| formula | case | theory | remark | result |
|---|---|---|---|---|
| low-density amorphous structure of InGaZnO4 at 4.75 grams per cubic centimetre | O atom (neighbours Ga at 1.80 Å (which has 4 O), In at 2.16 Å (5 O), In at 2.25 Å (4 O); 3.26 Å from the defect) at an O vacancy (charge +1; the missing O was bonded to 1 In and 2 Zn; nearest metals In at 1.9 Å, Zn at 2.4 Å, Zn at 2.7 Å, Ga at 3.2 Å and Ga at 3.4 Å) | LAK on r2SCAN geometries | a learned potential made the glass; this form is never the stable one in HSE06 | s-orbital spin population in the atom's PAW sphere 0.007 electrons; p component of the local spin magnetization in the PAW sphere 0.055 electrons |
| amorphous Ga2O3 | H atom (neighbours Ga at 1.53 Å (which has 3 O); nearest O at 2.71 and 2.72 Å) at an O vacancy holding one H (charge 0; as H on metal; the missing O was bonded to 3 Ga; nearest metals Ga at 1.8 Å, Ga at 2.0 Å, Ga at 2.1 Å, Ga at 3.2 Å and Ga at 3.4 Å) | DFT (r2SCAN) | a learned potential made the glass; this form is never the stable one in HSE06 | s-orbital spin population in the atom's PAW sphere 0.017 electrons |
| amorphous In-Zn oxide (In:Zn = 1:1) | H atom (neighbours Zn at 1.71 Å (which has 4 O), In at 2.09 Å (5 O); nearest O at 2.23 and 2.47 Å) with the most spin in its sphere at interstitial H (charge 0; as H on metal; nearest metals Zn at 1.7 Å, In at 2.1 Å, Zn at 2.4 Å, Zn at 2.9 Å and In at 3.0 Å) | LAK on r2SCAN geometries | a learned potential made the glass; the structure isn't a minimum in HSE06; this form is never the stable one in HSE06 | s-orbital spin population in the atom's PAW sphere 0.189 electrons |
| amorphous phase of In-Ga-Zn-O with 1:2:1 cation stoichiometry | Ga atom (neighbours O at 1.90, 1.94, 1.96, 1.99 and 2.09 Å; nearest metal In at 2.87 Å; 3.3 Å from the defect) at interstitial H (charge 0; as H on metal; nearest metals Zn at 1.7 Å, Ga at 2.5 Å, Ga at 2.8 Å, Ga at 2.9 Å and In at 2.9 Å) | DFT (r2SCAN) | a learned potential made the glass; this form is never the stable one in HSE06 | s-orbital spin population in the atom's PAW sphere -0.001 electrons; p component of the local spin magnetization in the PAW sphere -0.001 electrons; d-orbital spin population in the atom's PAW sphere 0.001 electrons |
| a-InGaO (In:Ga = 1:5) | O atom (neighbours Ga at 1.83 Å (which has 4 O), Ga at 1.90 Å (5 O), Ga at 1.94 Å (5 O); H at 2.26 Å; 2.26 Å from the defect) at interstitial H (charge 0; as H on metal; nearest metals Ga at 2.1 Å, Ga at 2.1 Å, Ga at 2.6 Å, Ga at 3.0 Å and Ga at 3.1 Å) | LAK on r2SCAN geometries | a learned potential made the glass; this form is never the stable one in HSE06 | s-orbital spin population in the atom's PAW sphere 0.004 electrons; p component of the local spin magnetization in the PAW sphere 0.073 electrons |
| a-GaZnO (Ga:Zn = 1:5) | O atom (neighbours Ga at 1.86 Å (which has 3 O), Zn at 1.98 Å (4 O), Zn at 2.14 Å (4 O), Zn at 2.22 Å (4 O); 2.78 Å from the defect) at an O vacancy (charge +1; the missing O was bonded to 1 Ga and 2 Zn; nearest metals Ga at 1.7 Å, Zn at 1.9 Å, Zn at 2.3 Å, Zn at 3.3 Å and Zn at 3.6 Å) | HSE06 on r2SCAN geometries | a learned potential made the glass; the structure isn't a minimum in HSE06; this form is never the stable one in HSE06 | s-orbital spin population in the atom's PAW sphere 0.004 electrons; p component of the local spin magnetization in the PAW sphere 0.057 electrons |
| amorphous phase of In-Ga-Zn-O with 1:4:1 cation stoichiometry | O atom (neighbours Ga at 1.87 Å (which has 4 O), Ga at 1.89 Å (3 O), Ga at 2.00 Å (4 O); 2.84 Å from the defect) at an O vacancy (charge +1; the missing O was bonded to 3 Ga; nearest metals Ga at 1.7 Å, Ga at 1.9 Å, Ga at 2.6 Å, Zn at 3.4 Å and Ga at 3.4 Å) | LAK on r2SCAN geometries | a learned potential made the glass; this form is never the stable one in HSE06 | s-orbital spin population in the atom's PAW sphere 0.007 electrons; p component of the local spin magnetization in the PAW sphere 0.091 electrons |
| a-GaZnO (Ga:Zn = 1:1) | O atom (neighbours Ga at 1.86 Å (which has 5 O), Ga at 1.94 Å (5 O), Zn at 1.99 Å (5 O), Zn at 2.16 Å (5 O); 2.51 Å from the defect) at interstitial H (charge 0; as H on metal; nearest metals Zn at 1.7 Å, Zn at 2.4 Å, Ga at 2.6 Å, Zn at 2.9 Å and Ga at 3.0 Å) | LAK on r2SCAN geometries | a learned potential made the glass; this form is never the stable one in HSE06 | s-orbital spin population in the atom's PAW sphere 0.005 electrons; p component of the local spin magnetization in the PAW sphere 0.088 electrons |